Calculated properties

| formula | symmetry | system | functional | result |
|---|---|---|---|---|
| Mo | Im-3m | randomly placed Ag atoms on Mo sites, 12.0 per 100 lattice sites | r2SCAN on PBEsol geometries | approximate Mo share of the projected DOS at the Fermi level 94 %; approximate Ag share of the projected DOS at the Fermi level 6 % |
| titanium disilicide | Fddd | molybdenum atoms randomly occupying titanium lattice sites, 2.9 defects per 100 lattice sites, i.e. 9% of the Ti sublattice | r2SCAN on PBEsol geometries | approximate Ti share of the projected DOS at the Fermi level 76 %; approximate Si share of the projected DOS at the Fermi level 17 %; approximate Mo share of the projected DOS at the Fermi level 6 % |